formula	system	functional	remark	result
amorphous phase of InGaZnO$_{4}$ (270 K/ps quench)	Zn atom (neighbours O at 1.80, 1.92 and 2.01 Å; nearest metal Ga at 3.08 Å; 2.19 Å from the defect) at an O vacancy with one H 3.7 Å away (charge 0; as H on metal; the missing O was bonded to 2 In and 1 Ga; the metals nearest to the vacant site are In at 2.0 Å, Zn at 2.2 Å, Zn at 2.6 Å, Zn at 2.7 Å and Ga at 2.9 Å)	HSE06 on r2SCAN geometries	a learned potential made the glass; it may ionize in a larger cell	s-orbital spin population in the atom's PAW sphere 0.000 electrons; α minus β p-electron population in the atom's PAW sphere 0.004 electrons; local d spin magnetization in the PAW sphere 0.006 electrons
amorphous gallium zinc oxide with an atomic Ga:Zn ratio of 1:1	Ga atom (neighbours O at 1.80, 1.84, 1.87 and 1.91 Å; nearest metal Zn at 3.09 Å; 4.81 Å from the defect) at an O vacancy holding one H (charge 0; as H on metal; the missing O was bonded to 3 Ga; nearest metals Ga at 1.6 Å, Ga at 2.0 Å, Ga at 2.1 Å, Zn at 3.2 Å and Zn at 3.3 Å)	r²SCAN	a learned potential made the glass; it may ionize in a larger cell; this form is never the stable one in HSE06	s-orbital spin population in the atom's PAW sphere 0.002 electrons; α minus β p-electron population in the atom's PAW sphere 0.002 electrons; local d spin magnetization in the PAW sphere 0.001 electrons
amorphous gallium zinc oxide with an atomic Ga:Zn ratio of 2:1	O atom (neighbours Ga at 1.87 Å (which has 4 O), Ga at 1.89 Å (4 O), Ga at 1.92 Å (3 O); 3.18 Å from the defect) at an O vacancy holding one H (charge 0; as H on metal; the missing O was bonded to 2 Ga and 1 Zn; nearest metals Ga at 1.8 Å, Ga at 2.0 Å, Zn at 2.4 Å, Ga at 3.6 Å and Ga at 3.6 Å)	HSE06 on r2SCAN geometries	a learned potential made the glass; it may ionize in a larger cell; this form is never the stable one in HSE06	s-orbital spin population in the atom's PAW sphere 0.011 electrons; α minus β p-electron population in the atom's PAW sphere 0.034 electrons
amorphous indium zinc oxide with an atomic In:Zn ratio of 1:1	In atom (neighbours O at 2.08, 2.09, 2.12 and 2.35 Å; H at 1.91 Å; nearest metal Zn at 3.03 Å; 1.91 Å from the defect) at an O vacancy holding one H (charge 0; as H on metal; the missing O was bonded to 1 In and 2 Zn; nearest metals Zn at 1.6 Å, In at 2.1 Å, Zn at 2.3 Å, In at 2.9 Å and Zn at 3.4 Å)	HSE06 on r2SCAN geometries	a learned potential made the glass; this form is never the stable one in HSE06	s-orbital spin population in the atom's PAW sphere 0.007 electrons; α minus β p-electron population in the atom's PAW sphere 0.009 electrons; local d spin magnetization in the PAW sphere 0.002 electrons